formula & space group & method & result \\
\hline
rhombohedral InNi16La2 & R3m & r2SCAN & mean Bader charge (La) 1.47 e; mean Bader charge (Ni) -0.22 e; mean Bader charge (In) 0.53 e \\
CsTl2PbCl5 & Immm & r2SCAN+rVV10 & mean Bader charge (Cs) 0.90 e; mean Bader charge (Tl) 0.75 e; mean Bader charge (Pb) 1.29 e; mean Bader charge (Cl) -0.74 e \\
monoclinic MoLaO4 & C2/c & r2SCAN+U & mean Bader charge (La) 2.24 e; mean Bader charge (Mo) 2.58 e; mean Bader charge (O) -1.20 e \\
LaScAu4Al2 & R-3m & r2SCAN & mean Bader charge (La) 1.66 e; mean Bader charge (Sc) 1.65 e; mean Bader charge (Au) -1.57 e; mean Bader charge (Al) 1.48 e \\
monoclinic Au2CoF8 & C2/m & r2SCAN+U+rVV10 & mean Bader charge (Co) 1.97 e; mean Bader charge (Au) 1.41 e; mean Bader charge (F) -0.60 e \\
tetragonal Sn6Pd4Y & I-42m & r2SCAN & mean Bader charge (Y) 1.73 e; mean Bader charge (Pd) -0.80 e; mean Bader charge (Sn) 0.25 e \\
rhombohedral LiSn3SbP6O24 & R3 & r2SCAN & mean Bader charge (Li) 0.94 e; mean Bader charge (Sn) 2.78 e; mean Bader charge (Sb) 3.29 e; mean Bader charge (P) 3.92 e; mean Bader charge (O) -1.50 e \\
NbNi4Au & F-43m & r2SCAN & mean Bader charge (Nb) 1.46 e; mean Bader charge (Ni) -0.20 e; mean Bader charge (Au) -0.66 e \\
tetragonal CuCoZr2 & P4/mmm & r2SCAN & mean Bader charge (Zr) 1.32 e; mean Bader charge (Co) -1.36 e; mean Bader charge (Cu) -1.28 e \\
C13H10ClFO3S2 & P-1 & r2SCAN+rVV10 & mean Bader charge (C) 0.24 e; mean Bader charge (H) 0.07 e; mean Bader charge (O) -1.19 e; mean Bader charge (S) 0.26 e; mean Bader charge (Cl) -0.19 e; mean Bader charge (F) -0.69 e \\
orthorhombic Mo3Ti2Si4 & Pnma & r2SCAN & mean Bader charge (Ti) 1.36 e; mean Bader charge (Mo) 0.11 e; mean Bader charge (Si) -0.77 e \\
tetragonal CuYSi & I41md & r2SCAN & mean Bader charge (Y) 1.74 e; mean Bader charge (Cu) -0.84 e; mean Bader charge (Si) -0.91 e \\
Cs2W(O2)4 & P21/c & r2SCAN & mean Bader charge (Cs) 0.93 e; mean Bader charge (W) 3.04 e; mean Bader charge (O) -0.61 e \\
triclinic C10H10Br4Cl2N2O2U & P-1 & r2SCAN+rVV10 & mean Bader charge (N) -1.34 e; mean Bader charge (H) 0.22 e; mean Bader charge (U) 2.77 e; mean Bader charge (C) 0.24 e; mean Bader charge (O) -0.94 e; mean Bader charge (Br) -0.63 e \\
orthorhombic NbLiFr2Se4 & Fddd & r2SCAN+rVV10 & mean Bader charge (Fr) 0.82 e; mean Bader charge (Li) 0.87 e; mean Bader charge (Nb) 1.68 e; mean Bader charge (Se) -1.05 e \\
tetragonal Cu2YbCa2O4Br2 & I4/mmm & r2SCAN+U+rVV10 & mean Bader charge (Ca) 1.58 e; mean Bader charge (Yb) 1.95 e; mean Bader charge (Cu) 0.88 e; mean Bader charge (O) -1.32 e; mean Bader charge (Br) -0.79 e \\
Sr4Rh & Cmce & r2SCAN+rVV10 & mean Bader charge (Sr) 0.70 e; mean Bader charge (Rh) -2.81 e \\
tetragonal ZnHoAsO & P4/nmm & r2SCAN & mean Bader charge (Ho) 2.10 e; mean Bader charge (Zn) 0.51 e; mean Bader charge (As) -1.21 e; mean Bader charge (O) -1.40 e \\
C16H26Cl2N4O4Pt & P-1 & r2SCAN+rVV10 & mean Bader charge (N) -0.57 e; mean Bader charge (H) 0.07 e; mean Bader charge (Pt) 1.28 e; mean Bader charge (C) 0.16 e; mean Bader charge (O) -0.65 e; mean Bader charge (Cl) -0.44 e \\
tetragonal AgRuY2 & P4/mmm & r2SCAN & mean Bader charge (Y) 1.54 e; mean Bader charge (Ru) -1.88 e; mean Bader charge (Ag) -1.19 e \\
rhombohedral Pu3Li4AsS8 & R-3m & r2SCAN & mean Bader charge (Li) 0.91 e; mean Bader charge (Pu) 1.79 e; mean Bader charge (As) 0.94 e; mean Bader charge (S) -1.24 e \\
tetragonal ZnCuRhSc & I-4m2 & r2SCAN & mean Bader charge (Sc) 1.55 e; mean Bader charge (Rh) -1.12 e; mean Bader charge (Cu) -0.40 e; mean Bader charge (Zn) -0.03 e \\
orthorhombic Pd2RhCa3 & Cmmm & r2SCAN & mean Bader charge (Ca) 1.31 e; mean Bader charge (Rh) -1.42 e; mean Bader charge (Pd) -1.25 e \\
monoclinic AmSr2SbO6 & P21/c & r2SCAN & mean Bader charge (Sr) 1.62 e; mean Bader charge (Am) 2.05 e; mean Bader charge (Sb) 3.02 e; mean Bader charge (O) -1.38 e \\
cubic InIr4La & F-43m & r2SCAN & mean Bader charge (La) 1.51 e; mean Bader charge (Ir) -0.58 e; mean Bader charge (In) 0.81 e \\
tetragonal NiScAs2 & I4/mmm & r2SCAN & mean Bader charge (Sc) 1.61 e; mean Bader charge (Ni) -0.02 e; mean Bader charge (As) -0.79 e \\
tetragonal Pt5Pd & P4/mmm & r2SCAN & mean Bader charge (Pd) 0.13 e; mean Bader charge (Pt) -0.03 e \\
monoclinic Ga5In4Ag & C2 & r2SCAN & mean Bader charge (Ag) -0.35 e; mean Bader charge (In) 0.26 e; mean Bader charge (Ga) -0.14 e \\
cubic Ni6Sc12Si & Im-3 & r2SCAN & mean Bader charge (Sc) 1.26 e; mean Bader charge (Ni) -1.94 e; mean Bader charge (Si) -2.54 e \\
monoclinic Cu3Ca3Si & C2/m & r2SCAN & mean Bader charge (Ca) 1.33 e; mean Bader charge (Cu) -1.04 e; mean Bader charge (Si) -0.87 e \\
tetragonal Ga3Rh4MgLa2 & P-4m2 & r2SCAN & mean Bader charge (La) 1.59 e; mean Bader charge (Mg) 1.50 e; mean Bader charge (Rh) -1.24 e; mean Bader charge (Ga) 0.10 e \\
monoclinic Zr2Te & C2/m & r2SCAN+rVV10 & mean Bader charge (Zr) 0.61 e; mean Bader charge (Te) -1.22 e \\